Calculated properties

thermal ALD cycle Nb(CH$_{3}$O)$_{5}$ → purge → SiH$_{3}$CH$_{3}$ → purge for NbSi$_{2}$ on the Si-terminated (10$\bar{1}$2) surface of NbSi$_{2}$, doses: 10 Pa for 2 s then 100 Pa for 10 s, with 5 s purges
functional: a mean-field microkinetic model on optB88-vdW//rev-vdW-DF2 (worse than guessing on published processes)
remark: this model missed its lab check; growth from the precursor alone may be false; the model has no sink for the precursor's carbon, so any that stays limits growth; saturation is unsure, as dense layers rebuild the surface; no growth of NbSi2, with solid C favoured; that may be false, as this functional puts deposition too far uphill
net Nb growth per cycle (100 °C): 0.00 atoms/nm²
net Si growth per cycle (100 °C): 0.00 atoms/nm²
net Nb growth per cycle (200 °C): 0.00 atoms/nm²
net Si growth per cycle (200 °C): 0.00 atoms/nm²